Within DFT-r2SCAN, a (001) slab of TiSi (titanium monosilicide) (Cmcm) is found to have a work function of 4.00 eV.

the (101) LuZrCo₂Si₂ surface (P2₁/m) was studied in RPBE, where its adsorption energy of N by RPBE equals -1.00 eV.

Be₇HgPo₄Te₄ (C2) was studied in DFT-r2SCAN, where its net magnetic moment equals 0.00 μB per atom.

Within G0W0 with spin-orbit coupling, Sr₂HfZrO₆ (P2₁/c) is found to have a computed band gap of 6.19 eV.

Within DFT-r2SCAN, the (011̄2) AlCrO₃ surface (R3̄) is found to have a surface energy of 1.75 J/m².

Within DFT-r2SCAN, α-aluminum fluoride (R3̄c) is found to have a density of 3.24 g/cm³, an energy above competing phases of -3833 meV/atom and a cohesive energy of 5.43 eV/atom. Experiment gives it a density of 3.07 g/cm³ (288 to 298 K) and a cohesive energy of 2067.5 kJ/mol (298 K, standard enthalpy of atomisation).

Within r2SCAN+rVV10 for the defects, against the other code's G0W0 band edges, Ca₂Y₂HfSi₃O₁₃ (P1̄) is found to have a n-type doping limit below G0W0's conduction-band bottom of 3.00 eV.

Co5Zn2GaSi2 (P4mm) was studied in DFT-r2SCAN, where its formation energy equals -0.24 eV per atom.

Within DFT-PBEsol, the (001) K₃Cu₂Au₁₁ surface (P2₁/m) is found to have a surface energy of 0.31 J/m².

Within r2SCAN+U, Ba₂CuO₃ (Immm) is found to have a shear modulus of 41 GPa and a Young's modulus of 107 GPa.

Within the study of a defect (r2SCAN+rVV10, against HSE06's band edges, with one trapped carrier's self-interaction removed), a sulfur-on-chlorine substitution in Na₂PdBr₂Cl₂ (Cmce) is found to have a defect's formation energy in mid-gap, under the growth that favours it of 2.21 eV.

The (102) surface of AgCuSnTe3 (P21/m) was studied in r2SCAN+rVV10, where its work function equals 5.06 eV.